Simulation summary

When Zn2InGaSb2Te2 (P1) is calculated with r²SCAN+rVV10, the density ρ is 5.64 g/cc, the formation energy ΔEcp relative to the most competing phases is 60 meV atom⁻¹ and the energy of cohesion is 2.76 eV per atom.

We ran r2SCAN on VMnSi₄ (P6₄22) and found that its mean atomic volume is 11.8 Å^3/atom.

We ran rev-vdW-DF2 on PdSiSe₃ (P4/m) and found that its calculated band gap Eg is 0.68 eV.

When Fe₂Si₄O₁₁ (P1̄) is calculated with r²SCAN+U+rVV10, the net magnetic moment μ is 0.00 Bohr magnetons per atom.

We ran r2SCAN on LiCoV₄O₈ (F4̄3m) and found that its ΔEf is -2.45 eV per atom.

We ran r²SCAN+rVV10 on lithium tellurate (P2₁/c) and found that its conduction-band density of states effective mass is 0.70 m_e, its DOS effective mass md* for holes is 2.40 m_e, its smallest vertical gap to the next band up among states near the conduction band edge is 3.31 eV, its m*e along the lightest axis is 0.65 m_e, its m*e along the heaviest axis is 0.80 m_e and its magnitude of the exchange splitting of the conduction band edge is 0.00 eV.

When Pb₁₆PdZr₃Ti₁₂O₄₈ (P4mm) is calculated with the Bethe-Salpeter equation (on r²SCAN's bands), the BSE-calculated electron–hole binding energy of the lowest-lying spin-singlet exciton is 0.449 eV.

When RbWO₃ (P6₃/mmc) is calculated with r²SCAN+rVV10, the density ρ is 7.60 g/cc, the formation energy ΔEcp relative to the most competing phases is 128 meV atom⁻¹, the energy of cohesion is 5.76 eV per atom and the DOS at EF is 0.31 per eV per atom.